1. triclinic PF4 in P1, using the AsF4 cell parameters: vdW-DF-C09 (remark: doubtful) directional harmonic mean hole mass ⟨1/mh*⟩⁻¹ 6.401 m_e
2. rhombohedral La2Fe17 in R-3m: DFT (LDA) N(E) within ~0.4 eV of EF 1.666 states/eV per atom, spin polarization near the Fermi level 3.15 %, largest local magnetic moment (spin contribution) 1.990 Bohr magnetons
3. rhombohedral CdSe in R-3m: vdW-DF-cx conduction-band effective mass 0.14 m_e [expt.: CdSe (phase not stated): electron mass 0.13 m_e (300 K, zincblende and wurtzite not distinguished)]
4. C6H3Cl3 in C2/c, -2.4% biaxial strain in the (001) plane, other dimensions held: HSE06+D3 calculated VBM–CBM gap 4.77 eV
5. PbHfSiO5 in C2/c, on the lattice of CaHfSiO5: TASK conduction-band effective mass 1.27 m_e
6. BaMnOsO6 in P312, -4.5% biaxial strain in the (0001) plane, other dimensions held: HSEsol net magnetization 0.33 μB/atom
7. La2C2As4ClF in Pm: N12 (remark: doubtful: the gap is so narrow that the bands may be inverted) conduction-band effective mass 0.72 m_e
8. rhombohedral Ca2N in R-3m: rVV10 (remark: without LO-TO splitting) highest-frequency Γ mode without LO–TO splitting 398 cm-1